Simulation summary

| Formula | Space group | Case | Theory | Remark | Result | lab value |
|---|---|---|---|---|---|---|
| In2BiSbS4 | #10 | - | DFT (PBEsol) | - | density of states within about 0.4 eV of the Fermi energy 0.164 states/eV per atom; formation energy referenced to the R-3m phases of InBiS2 and InSbS2 -0.683 meV/atom | - |
| Cu3Sn | #194 | - | DFT (PBEsol) | - | density of states within about 0.4 eV of the Fermi energy 0.264 states/eV per atom | - |
| Pt7NiSi8 | #6 | Ga_Pt (site 7 of 7), 1 out of 14 | DFT (PBEsol) | - | density of states within about 0.4 eV of the Fermi energy 0.315 states/eV per atom | - |
| ordered Zr0.75Ti0.25N | #139 | neutral V_Zr (site 1 of 2), cell size N_atoms = 32 | vdW-DF-C09 | - | density of states within about 0.4 eV of the Fermi energy 0.341 states/eV per atom | - |
| Ti2MoRu | P4/mmm | neutral Ru vacancy, 32-atom cell | hybrid DFT (HSE06) | - | density of states within about 0.4 eV of the Fermi energy 0.761 states/eV per atom | - |
| LaScGa2 | #225 | neutral V_Ga, cell size N_atoms = 32 | rev-vdW-DF2 | - | density of states within about 0.4 eV of the Fermi energy 0.680 states/eV per atom | - |
| ScPd6Pb2 | #189 | - | SCAN+rVV10 | - | density of states within about 0.4 eV of the Fermi energy 0.320 states/eV per atom | - |
| Mn2Ga2AlIn | Amm2 | - | DFT (r2SCAN) | - | density of states within about 0.4 eV of the Fermi energy 0.486 states/eV per atom; spin polarization P close to the Fermi level -23.63 %; largest atomic spin magnetic moment 2.742 μB | - |
| Y4SiGeS2 | #119 | - | hybrid DFT (HSE06) | - | density of states within about 0.4 eV of the Fermi energy 0.146 states/eV per atom | - |
| TiMo5PtAl | Pmm2 | - | r2SCAN+SOC | - | density of states within about 0.4 eV of the Fermi energy 0.907 states/eV per atom | - |
| V4Mo5 | #12 | - | DFT (PBEsol) | - | density of states within about 0.4 eV of the Fermi energy 0.683 states/eV per atom | - |
| TaNbC | #156 | Sc_Nb (site 4 of 5), 20% Sc substitution | MS-PBEl | - | density of states within about 0.4 eV of the Fermi energy 0.467 states/eV per atom | - |
| Ta4Ir4Al7Pb | #139 | middle impurity pair | DFT (PBEsol) | - | density of states within about 0.4 eV of the Fermi energy 0.370 states/eV per atom | - |
| NaAuGe | #44 | Pd_Au, 1 out of 8 | hybrid DFT (HSE06) | - | density of states within about 0.4 eV of the Fermi energy 0.271 states/eV per atom | - |
| Nb5VMoMn | #38 | - | DFT (PBEsol) | - | density of states within about 0.4 eV of the Fermi energy 0.974 states/eV per atom; formation energy referenced to the Cmmm phases of Nb6MoMn and V6MoMn 20.70 meV/atom | - |
| Pt3Cu4Al | #160 | Au_Cu (site 3 of 4), 25% Au substitution | DFT (r2SCAN) | - | density of states within about 0.4 eV of the Fermi energy 0.567 states/eV per atom | - |
| HfNi6Sn | #123 | - | DFT (PBEsol) | doubtful: the average over energy may be far from the value at the Fermi level itself, and can even change the other way | density of states within about 0.4 eV of the Fermi energy 0.569 states/eV per atom | - |
| LaRhSn3 | #107 | neutral V_Sn (9-fold site), cell size N_atoms = 25 | DFT (r2SCAN) | - | density of states within about 0.4 eV of the Fermi energy 0.379 states/eV per atom | - |
| CrPt7 | #225 | - | hybrid DFT (HSE06) | - | density of states within about 0.4 eV of the Fermi energy 0.856 states/eV per atom; spin polarization P close to the Fermi level 9.92 %; largest atomic spin magnetic moment 3.650 μB | - |
| PtCoNiCu3 | #8 | - | DFT (PBEsol) | - | density of states within about 0.4 eV of the Fermi energy 0.922 states/eV per atom; spin polarization P close to the Fermi level -47.04 %; largest atomic spin magnetic moment 1.593 μB; formation energy referenced to the Amm2 phases of PtNi2Cu3 and PtCo2Cu3 5.829 meV/atom | - |
| Hf5ZrC3N3 | #156 | - | DFT (r2SCAN) | - | density of states within about 0.4 eV of the Fermi energy 0.210 states/eV per atom | - |
| Hf3Ge2 | #127 | Sb_Hf (4-fold site), 1 out of 18 | DFT (r2SCAN) | - | density of states within about 0.4 eV of the Fermi energy 0.507 states/eV per atom | - |
| MnP-type PdSi | Pnma | Ge substituting for Pd, 1 in 16 | BEEF-vdW | - | density of states within about 0.4 eV of the Fermi energy 0.332 states/eV per atom | - |
| ZrNiBi | F-43m | Pt substituting for Ni, 1 in 8 | AM05 | - | density of states within about 0.4 eV of the Fermi energy 0.709 states/eV per atom | - |
| C15 TaV2 | - | Ti_V, 1 out of 16 | MS-PBEl | - | density of states within about 0.4 eV of the Fermi energy 1.333 states/eV per atom | - |
| Ba2In3Ga4Sn | C222 | Li substituting for Ga (site 2 of 3), 1 in 12 | r2SCAN+D3(BJ)-ATM | - | density of states within about 0.4 eV of the Fermi energy 0.299 states/eV per atom | - |
| Mg2ScPd3 | #123 | - | DFT (LDA) | - | density of states within about 0.4 eV of the Fermi energy 0.455 states/eV per atom | - |
| SrMg2PtSi | #107 | Ag_Pt, 1 out of 5 | AM05 | - | density of states within about 0.4 eV of the Fermi energy 0.433 states/eV per atom | - |
| CoPt3 | #187 | - | DFT (r2SCAN) | - | density of states within about 0.4 eV of the Fermi energy 0.911 states/eV per atom; spin polarization P close to the Fermi level -39.71 %; largest atomic spin magnetic moment 2.269 μB | CoPt3 (Cu3Au type, Pm-3m): ordered moment = 1.64 μB (for Co, atomically ordered) |
| A15 Ta3Au | Pm-3n | Hf substituting for Ta, 1 in 24 | AM05 | doubtful: the average over energy may be far from the value at the Fermi level itself, and can even change the other way | density of states within about 0.4 eV of the Fermi energy 1.094 states/eV per atom | - |
| BaPd2Al5 | #71 | neutral V_Pd, cell size N_atoms = 32 | hybrid DFT (HSE06) | - | density of states within about 0.4 eV of the Fermi energy 0.304 states/eV per atom | - |
| TaW3S5Se3 | P3m1 | - | vdW-DF-cx | - | density of states within about 0.4 eV of the Fermi energy 0.188 states/eV per atom | - |